## removal of one oxygen atom from an isolated ReOF₅ molecule to leave ReF₅
r2SCAN-D4//ωB97X-D3(BJ) results
remark: not checked against measurements
BDE(0 K): 5.59 eV

## removal of one oxygen atom from an isolated GaO(OH) molecule to leave Ga(OH)
CCSD(T)//ωB97X-D3(BJ) results
remark: not checked against measurements
BDE(0 K): 3.28 eV

## the gas-phase dissociation Si(vinyl)4 → Si(vinyl)3 + C2H3
CCSD(T)//ωB97X-D3(BJ) results
remark: not checked against measurements
BDE(0 K): 4.13 eV

## gas-phase dissociation As(NMe2)3 → As(NMe2)2 + NMe2
r2SCAN-D4//ωB97X-D3(BJ) results
remark: not checked against measurements
BDE(0 K): 2.15 eV

## gas-phase dissociation WPhF5 → WPhF4 + F
ωB97M-V//ωB97X-D3(BJ) results
remark: not checked against measurements
BDE(0 K): 3.98 eV

## gas-phase dissociation Ge(OH)(dmap) → Ge(dmap) + OH, dmap: 1-dimethylamino-2-propoxo
r2SCAN-D4//ωB97X-D3(BJ) results
remark: not checked against measurements
BDE(0 K): 4.28 eV

## removal of one fluorine atom from an isolated GeHF molecule to leave GeH
B2GP-PLYP-D3(BJ)//ωB97X-D3(BJ) results
remark: not checked against measurements
BDE(0 K): 5.27 eV

## gas-phase dissociation Al(EtCp) → Al + EtCp
r2SCAN-D4//ωB97X-D3(BJ) results
remark: not checked against measurements
BDE(0 K): 3.80 eV

## the gas-phase dissociation n-Si4H10 → Si2H5 + Si2H5, parent molecule: tetrasilane
PBE0-D3(BJ)//ωB97X-D3(BJ) results
remark: not checked against measurements
BDE(0 K): 3.08 eV

## the gas-phase dissociation MoEtCl3 → MoEtCl2 + Cl
PBE0-D3(BJ)//ωB97X-D3(BJ) results
remark: not checked against measurements
BDE(0 K): 3.77 eV

## gas-phase dissociation c-C4F6 → C4F5 (SMILES F[C]1C(F)=C(F)C1(F)F) + F, parent molecule: hexafluorocyclobutene
B2GP-PLYP-D3(BJ)//ωB97X-D3(BJ) results
remark: not checked against measurements
BDE(0 K): 4.91 eV

## bond scission in a free Si(GeH₃)F₃ molecule to form SiF₃ and GeH₃
r2SCAN-D4//ωB97X-D3(BJ) results
remark: not checked against measurements
BDE(0 K): 3.19 eV

## gas-phase dissociation GeMe3(NHMe) → GeMe2(NHMe) + CH3
r2SCAN-D4//ωB97X-D3(BJ) results
remark: not checked against measurements
BDE(0 K): 2.99 eV

## the gas-phase dissociation RuEt(CO) → Ru(CO) + C2H5
r2SCAN-D4//ωB97X-D3(BJ) results
remark: not checked against measurements
BDE(0 K): 2.37 eV

## removal of one fluorine atom from an isolated IrF₃(NH₂) molecule to leave IrF₂(NH₂)
ωB97M-V//ωB97X-D3(BJ) results
remark: not checked against measurements
BDE(0 K): 3.57 eV

## the gas-phase dissociation Se(OMe)2 → Se(OMe) + OCH3
PBE0-D3(BJ)//ωB97X-D3(BJ) results
remark: not checked against measurements
BDE(0 K): 2.27 eV

## gas-phase dissociation MoCp(allyl)(CO)2 → MoCp(CO)2 + allyl
r2SCAN-D4//ωB97X-D3(BJ) results
remark: not checked against measurements
BDE(0 K): 3.20 eV

## bond scission in a free Ni(CO)₂(PH₃) molecule to form Ni(CO)(PH₃) and CO
r2SCAN-D4//ωB97X-D3(BJ) results
remark: not checked against measurements
BDE(0 K): 1.90 eV

## gas-phase dissociation Ru(chd) → Ru + chd, chd: 1,3-cyclohexadiene
PBE0-D3(BJ)//ωB97X-D3(BJ) results
remark: not checked against measurements; an atom's spin-orbit lowering may be too small
BDE(0 K): 2.24 eV

## removal of one chlorine atom from an isolated AlCl₂(NH₃) molecule to leave AlCl(NH₃)
B2GP-PLYP-D3(BJ)//ωB97X-D3(BJ) results
remark: not checked against measurements
BDE(0 K): 3.71 eV

## gas-phase dissociation AuMe(PF3) → Au(PF3) + CH3
r2SCAN-D4//ωB97X-D3(BJ) results
remark: not checked against measurements
BDE(0 K): 3.16 eV

## removal of one fluorine atom from an isolated MnF₂ molecule to leave MnF
B2GP-PLYP-D3(BJ)//ωB97X-D3(BJ) results
remark: not checked against measurements
BDE(0 K): 5.53 eV

## the gas-phase dissociation ZrCl(OMe) → Zr(OMe) + Cl
B2GP-PLYP-D3(BJ)//ωB97X-D3(BJ) results
remark: not checked against measurements; a ground state's spin is unsure; spin-contaminated
BDE(0 K): 5.19 eV

## gas-phase dissociation Ti(NMe2)(OH) → Ti(NMe2) + OH
r2SCAN-D4//ωB97X-D3(BJ) results
remark: not checked against measurements; a ground state's spin is unsure
BDE(0 K): 5.20 eV